{"compound": "KRu4O8", "space_group": "I4/m", "method": "r²SCAN", "remark": "With all its spins parallel, the crystal lies 65 meV per spin above this order in r2SCAN, which is far less than in the model. So its spins don't follow the model, and none of these values can be relied on", "mean spins with what they induce (Ru) [μB]": 1.29}
{"compound": "MgMnV2O6", "space_group": "Cm", "method": "r2SCAN+U shifted to the HSE06 gap", "refractive index at 589 nm (nearly perpendicular to the ac plane)": 1.81, "refractive index at 589 nm (at 4° from c)": 1.90, "refractive index at 589 nm (nearly perpendicular to the bc plane)": 2.09}
{"compound": "Sm2Fe2O3Se2", "space_group": "I4/mmm", "method": "r²SCAN", "electron mass (in the ab plane) [m_e]": 13}
{"compound": "La3Pd2Sn4", "space_group": "C2/m", "method": "r²SCAN", "interband ε2 (0.5 eV)": 41, "interband ε2 (0.75 eV)": 25, "interband ε2 (1 eV)": 30, "interband ε2 (1.25 eV)": 20, "interband ε2 (1.5 eV)": 19, "interband ε2 (2 eV)": 14}
{"compound": "RuAs3O9", "space_group": "P-1", "method": "r²SCAN", "volume [Å³ per atom]": 16}
{"compound": "GaPSe2S2", "space_group": "C2", "method": "r2SCAN+rVV10 shifted to the HSE06 gap", "onset of direct absorption at 1 per μm [eV]": 3.44, "calculated onset above band gap [eV]": 0.79, "onset of direct absorption at 10 per μm [eV]": 3.73, "direct absorption at 589 nm [per μm]": 0.00, "efficiency of an ideal solar cell 0.5 μm thick by direct absorption [%]": 1.8}
{"compound": "Ba3Pt4Ga2", "space_group": "C2/m", "method": "r²SCAN", "states at the Fermi level [per eV per atom]": 0.40}
{"compound": "C9H3FMn2O6", "space_group": "C2/c", "method": "r2SCAN+rVV10", "mean spins with what they induce (Mn) [μB]": 5}